First-principles data

Q: What does r2SCAN meta-GGA give for K2PdP2 (Cmcm)?
A: The calculated band gap is 1.2 eV.

Q: What does r2SCAN meta-GGA give for CsCl-type GdCd?
A: The formation energy is -0.4 eV per atom.

Q: What does AFQMC on cohesion (against r2SCAN) give for beryllium carbide (Fm-3m)?
A: The correction by AFQMC to the cohesive energy is -0.18 eV per atom.

Q: What does r2SCAN meta-GGA give for Hf5C4 (P-3m1) (spin-restricted)?
A: The calculated band gap is 0.0 eV.